Calculations on FeRu3Si2 (P4/mmm) with r2SCAN meta-GGA yield a Fermi-level density of states of 0.31 per eV per atom.
Calculations on YPdPtIn (P-3m1) with r2SCAN meta-GGA yield a Fermi-level density of states of 0.55 per eV per atom.